Relaxed structures from a DFT study of the reaction O-H* + O-Sn(OH)3* → (O)2Sn(OH)2* + H2O (condensation; following O-H* + SnCl4 → O-SnCl3* + HCl and then O-SnCl3* + H2O → O-SnCl2(OH)* + HCl and then O-SnCl2(OH)* + H2O → O-SnCl(OH)2* + HCl and then O-SnCl(OH)2* + H2O → O-Sn(OH)3* + HCl; the grafted Sn is bonded to one O and one OH of the surface) on hydroxylated rutile SnO2(110), with 4.7 terminal OH and 4.7 bridging OH per nm²

They can include metastable forms and reference structures, such as a clean host or a free molecule. Learned potentials proposed many of the starting structures, and made any amorphous part.

A slab (H24O110Sn49), relaxed in r2SCAN+rVV10 with the first 90 atoms held:
183
Lattice="11.7086 0 0 4.0184 10.9974 0 0 0 30" pbc="T T F"
H 0.828 0.143 6.003
H 3.453 1.976 6.006
H 6.062 3.806 6
H 8.692 5.643 6.003
H 11.317 7.475 6.007
H 13.927 9.304 6.001
O 2.922 1.295 6.444
O 5.537 3.125 6.444
O 8.164 4.962 6.444
O 10.786 6.794 6.445
O 13.402 8.622 6.445
O 4.319 10.459 6.444
H 6.565 1.755 6.693
H 9.187 3.588 6.692
H 11.807 5.422 6.694
H 2.718 7.256 6.695
H 5.341 9.089 6.694
H 7.963 10.921 6.693
O 7.095 1.01 7.107
O 9.716 2.843 7.107
O 12.337 4.676 7.109
O 3.249 6.51 7.108
O 5.871 8.343 7.108
O 8.492 10.176 7.108
O 9.669 0.12 8.24
O 12.29 1.953 8.241
O 3.202 3.786 8.242
O 5.824 5.618 8.24
O 8.445 7.452 8.241
O 11.066 9.284 8.242
Sn 2.659 1.777 8.392
Sn 5.279 3.61 8.392
Sn 7.901 5.443 8.391
Sn 10.522 7.275 8.392
Sn 13.143 9.109 8.392
Sn 4.056 10.942 8.392
Sn 8.5 1.793 8.464
Sn 11.122 3.626 8.466
Sn 2.034 5.459 8.466
Sn 4.655 7.292 8.465
Sn 7.277 9.125 8.466
Sn 9.898 10.958 8.466
O 4.719 1.633 8.638
O 7.339 3.466 8.635
O 9.961 5.299 8.638
O 12.582 7.132 8.638
O 3.494 8.965 8.635
O 6.116 10.798 8.637
O 7.262 0.776 9.745
O 9.883 2.609 9.745
O 12.504 4.442 9.746
O 3.417 6.274 9.746
O 6.038 8.107 9.745
O 8.659 9.94 9.746
O 11.658 0.071 10.449
O 2.571 1.904 10.45
O 5.192 3.738 10.449
O 7.813 5.57 10.449
O 10.434 7.403 10.45
O 13.056 9.236 10.45
Sn 1.314 0.911 11.747
O 5.114 1.058 11.712
Sn 3.936 2.744 11.747
O 7.735 2.891 11.712
Sn 6.556 4.577 11.747
O 10.356 4.724 11.713
Sn 9.178 6.41 11.747
O 12.977 6.557 11.713
Sn 11.799 8.243 11.747
O 3.89 8.39 11.713
Sn 14.42 10.076 11.748
O 6.511 10.223 11.714
Sn 7.173 0.904 11.802
Sn 9.794 2.737 11.802
Sn 12.415 4.57 11.802
Sn 3.328 6.403 11.802
Sn 5.949 8.236 11.802
Sn 8.57 10.069 11.802
O 9.226 0.759 11.857
O 11.847 2.592 11.857
O 2.76 4.425 11.858
O 5.381 6.258 11.858
O 8.002 8.091 11.858
O 10.623 9.924 11.857
O 2.657 1.782 13.054
O 5.278 3.615 13.054
O 7.899 5.448 13.054
O 10.52 7.28 13.054
O 13.141 9.114 13.054
O 4.054 10.947 13.054
O 7.122 0.976 13.846
O 9.745 2.811 13.846
O 12.364 4.643 13.847
O 3.279 6.476 13.847
O 5.899 8.309 13.851
O 8.518 10.139 13.85
O 9.644 0.165 15.044
O 12.263 1.997 15.041
O 3.174 3.828 15.045
O 5.798 5.666 15.044
O 8.417 7.496 15.042
O 11.038 9.33 15.044
Sn 11.697 0.019 15.101
Sn 8.468 1.847 15.148
Sn 2.606 1.852 15.102
Sn 5.227 3.688 15.098
Sn 7.85 5.518 15.099
Sn 10.469 7.351 15.098
Sn 13.091 9.186 15.099
Sn 5.841 0.013 15.153
O 4.666 1.7 15.19
O 7.287 3.531 15.188
Sn 11.088 3.679 15.155
O 9.91 5.364 15.19
Sn 13.708 5.512 15.151
O 12.529 7.199 15.193
Sn 4.622 7.348 15.159
O 3.44 9.031 15.189
Sn 7.242 9.175 15.163
O 6.066 10.863 15.195
O 7.219 0.841 16.442
O 3.366 6.341 16.445
O 9.834 2.682 16.451
O 12.454 4.515 16.452
O 5.981 8.194 16.464
O 8.61 10.012 16.46
O 11.615 0.145 17.158
O 2.511 1.973 17.162
O 5.138 3.819 17.153
O 7.762 5.648 17.152
O 10.374 7.484 17.153
O 12.997 9.317 17.159
O 5.071 1.128 18.222
O 7.687 2.965 18.243
O 3.821 8.448 18.234
O 10.306 4.79 18.266
O 12.926 6.617 18.252
O 6.469 10.291 18.314
Sn 3.904 2.789 18.427
Sn 6.522 4.633 18.43
Sn 9.139 6.463 18.439
Sn 11.765 8.284 18.423
Sn 14.388 10.126 18.434
Sn 1.276 0.959 18.453
Sn 7.126 0.998 18.486
Sn 9.746 2.814 18.509
Sn 12.365 4.642 18.511
Sn 3.277 6.472 18.498
Sn 5.89 8.311 18.533
Sn 8.516 10.139 18.522
O 9.202 0.803 18.653
O 11.821 2.636 18.669
O 2.736 4.464 18.658
O 5.348 6.297 18.655
O 7.967 8.132 18.65
O 10.612 9.969 18.704
O 2.691 1.746 19.801
O 5.311 3.574 19.788
O 7.924 5.409 19.79
O 10.548 7.248 19.784
O 13.167 9.062 19.812
O 4.076 10.897 19.796
H 3.199 1.013 20.243
H 5.842 2.843 20.211
H 8.453 4.662 20.206
H 11.073 6.512 20.218
H 13.714 8.3 20.195
H 4.602 10.132 20.207
O 6.869 1.393 20.447
O 2.999 6.973 20.443
O 9.465 3.287 20.453
O 12.123 5.14 20.456
O 5.512 8.76 20.455
O 8.343 10.583 20.471
H 4.935 8.084 20.84
H 8.921 2.608 20.878
H 11.624 4.456 20.924
H 2.478 6.294 20.895
H 11.915 9.516 21.395
Sn 5.935 0.004 21.503
O 11.205 9.612 22.048
O 5.234 0.84 23.114
H 5.764 0.626 23.889

A slab (H24O110Sn49), relaxed in r2SCAN+rVV10 with the first 90 atoms held:
183
Lattice="11.7086 0 0 4.0184 10.9974 0 0 0 30" pbc="T T F"
H 0.828 0.143 6.003
H 3.453 1.976 6.006
H 6.062 3.806 6
H 8.692 5.643 6.003
H 11.317 7.475 6.007
H 13.927 9.304 6.001
O 2.922 1.295 6.444
O 5.537 3.125 6.444
O 8.164 4.962 6.444
O 10.786 6.794 6.445
O 13.402 8.622 6.445
O 4.319 10.459 6.444
H 6.565 1.755 6.693
H 9.187 3.588 6.692
H 11.807 5.422 6.694
H 2.718 7.256 6.695
H 5.341 9.089 6.694
H 7.963 10.921 6.693
O 7.095 1.01 7.107
O 9.716 2.843 7.107
O 12.337 4.676 7.109
O 3.249 6.51 7.108
O 5.871 8.343 7.108
O 8.492 10.176 7.108
O 9.669 0.12 8.24
O 12.29 1.953 8.241
O 3.202 3.786 8.242
O 5.824 5.618 8.24
O 8.445 7.452 8.241
O 11.066 9.284 8.242
Sn 2.659 1.777 8.392
Sn 5.279 3.61 8.392
Sn 7.901 5.443 8.391
Sn 10.522 7.275 8.392
Sn 13.143 9.109 8.392
Sn 4.056 10.942 8.392
Sn 8.5 1.793 8.464
Sn 11.122 3.626 8.466
Sn 2.034 5.459 8.466
Sn 4.655 7.292 8.465
Sn 7.277 9.125 8.466
Sn 9.898 10.958 8.466
O 4.719 1.633 8.638
O 7.339 3.466 8.635
O 9.961 5.299 8.638
O 12.582 7.132 8.638
O 3.494 8.965 8.635
O 6.116 10.798 8.637
O 7.262 0.776 9.745
O 9.883 2.609 9.745
O 12.504 4.442 9.746
O 3.417 6.274 9.746
O 6.038 8.107 9.745
O 8.659 9.94 9.746
O 11.658 0.071 10.449
O 2.571 1.904 10.45
O 5.192 3.738 10.449
O 7.813 5.57 10.449
O 10.434 7.403 10.45
O 13.056 9.236 10.45
Sn 1.314 0.911 11.747
O 5.114 1.058 11.712
Sn 3.936 2.744 11.747
O 7.735 2.891 11.712
Sn 6.556 4.577 11.747
O 10.356 4.724 11.713
Sn 9.178 6.41 11.747
O 12.977 6.557 11.713
Sn 11.799 8.243 11.747
O 3.89 8.39 11.713
Sn 14.42 10.076 11.748
O 6.511 10.223 11.714
Sn 7.173 0.904 11.802
Sn 9.794 2.737 11.802
Sn 12.415 4.57 11.802
Sn 3.328 6.403 11.802
Sn 5.949 8.236 11.802
Sn 8.57 10.069 11.802
O 9.226 0.759 11.857
O 11.847 2.592 11.857
O 2.76 4.425 11.858
O 5.381 6.258 11.858
O 8.002 8.091 11.858
O 10.623 9.924 11.857
O 2.657 1.782 13.054
O 5.278 3.615 13.054
O 7.899 5.448 13.054
O 10.52 7.28 13.054
O 13.141 9.114 13.054
O 4.054 10.947 13.054
O 7.117 0.981 13.849
O 9.741 2.815 13.847
O 12.363 4.649 13.848
O 3.276 6.458 13.844
O 5.904 8.297 13.838
O 8.537 10.138 13.845
O 9.635 0.166 15.03
O 12.265 2.003 15.031
O 8.421 7.498 15.045
Sn 11.695 0.019 15.097
Sn 2.599 1.846 15.118
Sn 5.226 3.677 15.1
O 3.172 3.824 15.066
Sn 7.851 5.517 15.097
O 5.795 5.659 15.052
Sn 4.615 7.337 15.133
Sn 10.476 7.354 15.098
Sn 7.249 9.181 15.125
Sn 13.102 9.188 15.116
O 11.046 9.333 15.062
Sn 5.848 0.013 15.158
O 4.659 1.691 15.201
Sn 8.466 1.845 15.154
O 7.286 3.533 15.193
Sn 11.089 3.679 15.156
O 9.909 5.369 15.196
Sn 13.706 5.51 15.159
O 12.533 7.202 15.199
O 3.448 9.02 15.162
O 6.073 10.856 15.166
O 9.827 2.689 16.447
O 5.995 8.182 16.417
O 7.189 0.869 16.456
O 12.449 4.532 16.454
O 3.365 6.359 16.452
O 8.6 10.006 16.457
O 11.628 0.117 17.113
O 2.502 1.923 17.192
O 5.138 3.784 17.157
O 7.761 5.657 17.158
O 10.387 7.495 17.156
O 13.058 9.316 17.183
O 5.045 1.102 18.332
O 7.683 2.968 18.266
O 10.302 4.787 18.256
O 12.944 6.626 18.291
O 3.866 8.439 18.318
O 6.48 10.247 18.346
Sn 3.881 2.783 18.434
Sn 6.523 4.619 18.426
Sn 9.166 6.448 18.42
Sn 5.885 8.297 18.431
Sn 11.792 8.308 18.43
Sn 1.225 0.926 18.509
Sn 7.119 0.989 18.514
Sn 9.757 2.796 18.506
Sn 12.363 4.651 18.516
Sn 3.286 6.467 18.513
Sn 8.534 10.124 18.509
Sn 14.433 10.168 18.511
O 9.164 0.819 18.631
O 11.821 2.672 18.635
O 5.369 6.29 18.615
O 2.734 4.467 18.662
O 7.961 8.1 18.746
O 10.604 9.97 18.654
O 2.671 1.775 19.827
O 5.296 3.584 19.79
O 7.951 5.395 19.814
O 10.554 7.259 19.78
O 13.16 9.083 19.817
O 4.036 10.975 19.758
H 5.825 2.846 20.213
H 8.493 4.611 20.178
H 11.079 6.52 20.215
H 3.155 1.083 20.321
H 13.688 8.364 20.251
O 9.465 3.322 20.447
O 6.878 1.481 20.467
O 12.093 5.143 20.461
O 3.137 6.953 20.48
O 5.808 8.41 20.529
O 8.31 10.355 20.524
H 6.404 0.783 20.936
H 8.95 2.637 20.897
H 11.565 4.463 20.902
H 5.012 8.005 20.92
H 2.664 6.267 20.969
H 8.09 6.555 21.353
Sn 7.502 8.927 21.546
O 8.257 7.215 22.049
O 6.937 9.771 23.202
H 6.918 9.14 23.929
